cubic CsFeF3; PBEsol+DMFT; long-time d-shell moment in the paramagnet (maximum over sites): 3.925 Bohr magnetons; highest instantaneous on-site magnetic moment of the d electrons: 3.935 Bohr magnetons
FePdNi2N (space group P4/mmm), Mn substituting for Fe, 1 in 6; PBEsol+DMFT; long-time d-shell moment in the paramagnet (maximum over sites): 3.528 Bohr magnetons; highest instantaneous on-site magnetic moment of the d electrons: 3.696 Bohr magnetons
Ag2RhI6 (space group #148); PBEsol+DMFT; long-time d-shell moment in the paramagnet (maximum over sites): 0.000 Bohr magnetons; highest instantaneous on-site magnetic moment of the d electrons: 1.122 Bohr magnetons; quasiparticle mass enhancement 1/Z: 1.005
Ba3Cr2S6 (space group #167); PBEsol+DMFT (remark: not the ground state); long-time d-shell moment in the paramagnet (maximum over sites): 3.207 Bohr magnetons; highest instantaneous on-site magnetic moment of the d electrons: 3.406 Bohr magnetons
Mn2CoSn (space group #216); PBEsol+DMFT; long-time d-shell moment in the paramagnet (maximum over sites): 3.560 Bohr magnetons; highest instantaneous on-site magnetic moment of the d electrons: 3.709 Bohr magnetons
LTO La2NiO4; PBEsol+DMFT; long-time d-shell moment in the paramagnet (maximum over sites): 1.801 Bohr magnetons; highest instantaneous on-site magnetic moment of the d electrons: 1.863 Bohr magnetons
TaFeAs (space group #62); PBEsol+DMFT; long-time d-shell moment in the paramagnet (maximum over sites): 0.131 Bohr magnetons; highest instantaneous on-site magnetic moment of the d electrons: 1.703 Bohr magnetons
Ta2Co (space group #140), Cd_Ta center, 1 in 16; PBEsol+DMFT; long-time d-shell moment in the paramagnet (maximum over sites): 0.107 Bohr magnetons; highest instantaneous on-site magnetic moment of the d electrons: 1.438 Bohr magnetons
(001)-oriented FePt2 surface (space group #139), 22.6 Å film; PBEsol+DMFT; long-time d-shell moment in the paramagnet (maximum over sites): 2.704 Bohr magnetons; highest instantaneous on-site magnetic moment of the d electrons: 2.906 Bohr magnetons
FeIr3 (space group Pm-3m), In substituting for Ir, 1 in 24; PBEsol+DMFT; long-time d-shell moment in the paramagnet (maximum over sites): 1.291 Bohr magnetons; highest instantaneous on-site magnetic moment of the d electrons: 2.232 Bohr magnetons
NdNi2GeSb (space group #129); PBEsol+DMFT; long-time d-shell moment in the paramagnet (maximum over sites): 0.055 Bohr magnetons; highest instantaneous on-site magnetic moment of the d electrons: 0.983 Bohr magnetons; quasiparticle mass enhancement 1/Z: 1.199
Ba2MnO3 (space group #15), Sr_Ba center (site 2 of 2), 1 in 8; PBEsol+DMFT (remark: not the ground state); long-time d-shell moment in the paramagnet (maximum over sites): 4.754 Bohr magnetons; highest instantaneous on-site magnetic moment of the d electrons: 4.780 Bohr magnetons
La2MnRh4B4 (space group #12); PBEsol+DMFT; long-time d-shell moment in the paramagnet (maximum over sites): 1.977 Bohr magnetons; highest instantaneous on-site magnetic moment of the d electrons: 2.569 Bohr magnetons
D022 niobium trialuminide, Be_Al center (site 1 of 2), 16.7% Be; PBEsol+DMFT; long-time d-shell moment in the paramagnet (maximum over sites): 0.117 Bohr magnetons; highest instantaneous on-site magnetic moment of the d electrons: 1.727 Bohr magnetons
wurtz-kesterite Li2CoSnS4, Ni_Li center (site 2 of 2), 1 in 8; PBEsol+DMFT; long-time d-shell moment in the paramagnet (maximum over sites): 2.786 Bohr magnetons; highest instantaneous on-site magnetic moment of the d electrons: 2.836 Bohr magnetons
Mn2CoGa (space group #216); PBEsol+DMFT; long-time d-shell moment in the paramagnet (maximum over sites): 3.245 Bohr magnetons; highest instantaneous on-site magnetic moment of the d electrons: 3.477 Bohr magnetons
RuFeIr4 (space group #47); PBEsol+DMFT; long-time d-shell moment in the paramagnet (maximum over sites): 1.112 Bohr magnetons; highest instantaneous on-site magnetic moment of the d electrons: 2.124 Bohr magnetons; quasiparticle mass enhancement 1/Z: 1.545
ilmenite-type nickel titanate, P_O center, 1 in 24; PBEsol+DMFT (remark: not the ground state); long-time d-shell moment in the paramagnet (maximum over sites): 1.866 Bohr magnetons; highest instantaneous on-site magnetic moment of the d electrons: 1.907 Bohr magnetons
Ti4ZnInO2 (space group #187), Sn_Ti center (site 1 of 2), 1 in 16; PBEsol+DMFT; long-time d-shell moment in the paramagnet (maximum over sites): 0.328 Bohr magnetons; highest instantaneous on-site magnetic moment of the d electrons: 1.648 Bohr magnetons
Mn3FeP2 (space group #26), v_P^0 center (site 1 of 2), 24-atom cell; PBEsol+DMFT; long-time d-shell moment in the paramagnet (maximum over sites): 2.873 Bohr magnetons; highest instantaneous on-site magnetic moment of the d electrons: 3.206 Bohr magnetons
(001)-oriented Co2Pt2Ni3 surface (space group #139), 12.2 Å film; PBEsol+DMFT; long-time d-shell moment in the paramagnet (maximum over sites): 1.475 Bohr magnetons; highest instantaneous on-site magnetic moment of the d electrons: 1.837 Bohr magnetons; quasiparticle mass enhancement 1/Z: 3.655
(11-20)-oriented BaCuTeO6 surface (space group #149), 7.7 Å film; PBEsol+DMFT; long-time d-shell moment in the paramagnet (maximum over sites): 0.023 Bohr magnetons; highest instantaneous on-site magnetic moment of the d electrons: 0.827 Bohr magnetons; quasiparticle mass enhancement 1/Z: 1.006
CuBiO3 (space group Pnma); PBEsol+DMFT; long-time d-shell moment in the paramagnet (maximum over sites): 0.121 Bohr magnetons; highest instantaneous on-site magnetic moment of the d electrons: 0.808 Bohr magnetons; quasiparticle mass enhancement 1/Z: 1.143
Co3Ag (space group Pmmn); PBEsol+DMFT; long-time d-shell moment in the paramagnet (maximum over sites): 1.339 Bohr magnetons; highest instantaneous on-site magnetic moment of the d electrons: 1.766 Bohr magnetons; quasiparticle mass enhancement 1/Z: 4.119
NiFe (space group P63/mmc); PBEsol+DMFT; long-time d-shell moment in the paramagnet (maximum over sites): 1.774 Bohr magnetons; highest instantaneous on-site magnetic moment of the d electrons: 2.364 Bohr magnetons
HZn2BO4 (space group P21), Cu substituting for Zn (site 2 of 2), 1 in 8; PBEsol+DMFT; long-time d-shell moment in the paramagnet (maximum over sites): 0.959 Bohr magnetons; highest instantaneous on-site magnetic moment of the d electrons: 0.986 Bohr magnetons
L12 ZrRh3 (space group #221), Hf_Zr center, 1 in 8; PBEsol+DMFT; long-time d-shell moment in the paramagnet (maximum over sites): 0.085 Bohr magnetons; highest instantaneous on-site magnetic moment of the d electrons: 1.252 Bohr magnetons
fcc nickel, Cr_Ni center, 1 in 27; PBEsol+DMFT; long-time d-shell moment in the paramagnet (maximum over sites): 1.895 Bohr magnetons; highest instantaneous on-site magnetic moment of the d electrons: 2.765 Bohr magnetons
Cs2NiCl5 (space group #107); PBEsol+DMFT; long-time d-shell moment in the paramagnet (maximum over sites): 1.038 Bohr magnetons; highest instantaneous on-site magnetic moment of the d electrons: 1.387 Bohr magnetons
NbRuCoAg (space group #47); PBEsol+DMFT; long-time d-shell moment in the paramagnet (maximum over sites): 0.693 Bohr magnetons; highest instantaneous on-site magnetic moment of the d electrons: 1.735 Bohr magnetons
Fe3Ni2 (space group Pmna); PBEsol+DMFT; long-time d-shell moment in the paramagnet (maximum over sites): 2.022 Bohr magnetons; highest instantaneous on-site magnetic moment of the d electrons: 2.453 Bohr magnetons
(110)-oriented Ru2CuAl3 surface (space group #123), 8.6 Å film; PBEsol+DMFT; long-time d-shell moment in the paramagnet (maximum over sites): 0.081 Bohr magnetons; highest instantaneous on-site magnetic moment of the d electrons: 1.415 Bohr magnetons; quasiparticle mass enhancement 1/Z: 1.105